Calculated properties

compound & space group & system & method & remark & result \\
\hline
Hg$_7$Se$_5$Te$_2$ & R3m & +0.75% biaxial strain in the (0001) plane & Stillinger-Weber (force field) & - & E$_{strained}$ − E$_{unstrained}$ 0.799 meV per atom; average of the two in-plane principal stresses (tension taken as positive) 0.593 GPa \\
MoNiAg2Al6 & Amm2 & -3% uniaxial strain along [100], other dimensions held & PET-MAD-S 1.6 (machine-learned potential) & - & E$_{strained}$ − E$_{unstrained}$ 10.11 meV per atom; applied uniaxial stress (σ > 0 for tension) -7.317 GPa \\
La$_2$Au$_6$Al & P$\bar{3}$m1 & +1.6% uniaxial strain along [0001], other dimensions held & MACE-MPA-0 (machine-learned potential) & - & E$_{strained}$ − E$_{unstrained}$ 1.841 meV per atom; applied uniaxial stress (σ > 0 for tension) 1.619 GPa \\
Hg$_3$Zn$_3$Se$_4$Te$_2$ & P3m1 & +1% biaxial strain in the (0001) plane & Stillinger-Weber (force field) & - & E$_{strained}$ − E$_{unstrained}$ 1.557 meV per atom; average of the two in-plane principal stresses (tension taken as positive) 0.914 GPa \\
hcp Fe & P6$_3$/mmc & +1.2% shear strain between [11-20] and [1-100] & PET-OMAD-S (machine-learned potential) & - & E$_{strained}$ − E$_{unstrained}$ 0.799 meV per atom; shear stress σ$_s$ 2.196 GPa \\
InAl$_3$Sb$_2$As$_2$ & R3m & -2.25% biaxial strain in the (0001) plane, other dimensions held & MACE-MPA-0 (machine-learned potential) & - & E$_{strained}$ − E$_{unstrained}$ 11.23 meV per atom; average of the two in-plane principal stresses (tension taken as positive) -3.049 GPa \\
L10 AuCu & P4/mmm & -3% biaxial strain in the (100) plane & PBEsol & doubtful & E$_{strained}$ − E$_{unstrained}$ 9.452 meV per atom \\
SnGeSe$_2$ & C2/m & +2% uniaxial strain along [0001], other dimensions held & TM & - & E$_{strained}$ − E$_{unstrained}$ 2.422 meV per atom; applied uniaxial stress (σ > 0 for tension) 1.805 GPa \\
beta-PbO$_2$ & P4$_2$/mnm & +4.5% shear strain between [001] and [110] & MS1 & - & E$_{strained}$ − E$_{unstrained}$ 3.763 meV per atom; shear stress σ$_s$ 1.858 GPa \\
chalcopyrite ZnSnAs$_2$ & - & -1.5% biaxial strain in the (001) plane & N12 & - & E$_{strained}$ − E$_{unstrained}$ 3.409 meV per atom; average of the two in-plane principal stresses (tension taken as positive) -1.410 GPa \\
Ba2Ir3O8 & C2/m & +2.4% biaxial strain in the (001) plane & MACE-MPA-0 (machine-learned potential) & - & E$_{strained}$ − E$_{unstrained}$ 4.602 meV per atom; average of the two in-plane principal stresses (tension taken as positive) 1.929 GPa \\
SrZnO$_2$ & R$\bar{3}$m & +2% biaxial strain in the (10-10) plane, other dimensions held & MACE-MPA-0 (machine-learned potential) & - & E$_{strained}$ − E$_{unstrained}$ 7.749 meV per atom; average of the two in-plane principal stresses (tension taken as positive) 3.052 GPa \\